SCAN gives MnW [No. 221] (remark: not the ground state; doubtful: it includes the strain energy of another functional's geometry) a relative total energy (Cmm2 phase taken as zero) of 18.96 meV/atom.